- Mg2CrNb2O8 (space group C2/c): r2SCAN+U mean Bader basin volume (Mg) 4.7 Å³, mean Bader basin volume (Cr) 9.5 Å³, mean Bader basin volume (Nb) 9.3 Å³, mean Bader basin volume (O) 13.5 Å³